{"compound": "Bi2SnTe4", "space_group": "R-3m", "method": "r2SCAN+rVV10", "lowest optical vibration at Γ [cm⁻¹]": 29, "highest vibration at Γ, with the longitudinal shift [cm⁻¹]": 143, "mean frequency of the polar vibrations [cm⁻¹]": 57}
{"compound": "Zr3Nb2AlSn3", "space_group": "P63/mcm", "method": "a learned potential, Reuss's bound at 300 K, on a structure that the potential relaxed and DFT didn't", "Reuss bulk modulus at 300 K by a learned potential [GPa]": 129.7}
{"compound": "rhombohedral InNbF6", "space_group": "R-3", "method": "r2SCAN+rVV10, harmonic", "lowest optical phonon at Γ (negative if imaginary) by r2SCAN [cm⁻¹]": 23, "highest phonon at Γ without the LO shift by r2SCAN [cm⁻¹]": 663, "lowest phonon among the waves that double the cell (negative if imaginary) by r2SCAN [cm⁻¹]": 21, "most imaginary phonon (negative, or 0 if there is none) by r2SCAN [cm⁻¹]": 0, "top of the phonon spectrum by r2SCAN [cm⁻¹]": 678, "mean phonon frequency by r2SCAN [cm⁻¹]": 250}
{"compound": "rhombohedral (H3O)GeCl3", "space_group": "R3", "method": "r2SCAN+D4", "formation energy [eV per atom]": -0.93}
{"compound": "tetragonal LiZnN", "space_group": "P4/nmm", "method": "rev-vdW-DF2", "density [g/cm³]": 4.64, "observed": "LiZnN (antifluorite type, F-43m): density = 4.61 g/cm³"}
{"compound": "AcSbTe", "space_group": "I4/mmm", "method": "r2SCAN, from the optical spectrum", "plasma energy of the free electrons [eV]": 4.58}
{"compound": "triclinic CaZn(SeCN)4", "space_group": "P1", "method": "r2SCAN, of the electrons alone, at long wavelengths", "refractive index": 1.741, "birefringence": 0.296}
{"compound": "tetragonal Pt5SiH2", "space_group": "P4/mmm", "method": "r²SCAN", "formation energy [eV per atom]": -0.19}
{"compound": "K2SnI4", "space_group": "C2/m", "system": "gap: HSE06, wavelength: 589, thickness: 500", "method": "an independent-particle absorption spectrum (r2SCAN, shifted to HSE06's gap)", "computed height of the onset of absorption above the band gap [eV]": 0.01, "refractive index at 589 nm": 2.06, "birefringence at 589 nm": 0.108}
{"compound": "CaMn2As2", "space_group": "P-3m1", "method": "r²SCAN", "electron effective mass [electron masses]": 1.02}
{"compound": "tetragonal CaPdBN", "space_group": "P4/nmm", "method": "r²SCAN", "formation energy [eV per atom]": -1.04}
{"compound": "orthorhombic Y2Al", "space_group": "Pnma", "method": "r²SCAN", "mean absorption of a small sphere in water from 700 to 1350 nm [μm² per μm³]": 5.6, "mean absorption of a small sphere in water from 400 to 700 nm [μm² per μm³]": 17.8}
{"compound": "CsClF2", "space_group": "R-3m", "method": "HSE", "static dielectric constant": 7.0}
{"compound": "monoclinic Ra2P2Se6", "space_group": "P21/c", "method": "r2SCAN+rVV10", "formation energy [eV per atom]": -1.19}
{"compound": "tetragonal LiTi2In", "space_group": "I4/mmm", "method": "r²SCAN", "volume [Å³ per atom]": 17.8}
{"compound": "Sr3Ir4Ge4", "space_group": "I-43m", "method": "GGA-PBEsol", "resistivity at 300 K of a square wire 8 nm wide [μΩ cm]": 180.0}
{"compound": "tetragonal Cs5KAs2", "space_group": "P4/mmm", "method": "r2SCAN, of the electrons alone, at long wavelengths", "birefringence": 0.057, "refractive index": 2.599}
{"compound": "SrCuScTe3", "space_group": "Cmcm", "method": "r2SCAN+rVV10", "electron effective mass [electron masses]": 0.64}
{"compound": "SnGeI4", "space_group": "Pm", "method": "HSE06+D3", "magnetic moment [μB per atom]": 0.00}
{"compound": "Zr5Ir3N", "space_group": "I4/mcm", "method": "r²SCAN", "formation energy [eV per atom]": -0.97}
{"compound": "tetragonal BaCuTe2", "space_group": "P4/nmm", "method": "r2SCAN+rVV10", "formation energy [eV per atom]": -1.08}
{"compound": "hexagonal CsAu3", "space_group": "P6/mmm", "method": "r²SCAN", "volume [Å³ per atom]": 32.7}
{"compound": "tetragonal BaMgSbH", "space_group": "P4/nmm", "method": "r²SCAN", "formation energy [eV per atom]": -0.89}
{"compound": "orthorhombic ZnAlSbSe", "space_group": "Pmn21", "method": "r2SCAN+rVV10", "electron mass in the lightest direction [mₑ]": 0.13, "electron mass in the heaviest direction [mₑ]": 0.16, "density-of-states mass of the electrons [mₑ]": 0.14, "electrons' distance to the next band at their edge [eV]": 0.40, "electrons' least distance to the next band, among the states near their edge [eV]": 0.32, "hole mass in the lightest direction [mₑ]": 0.13}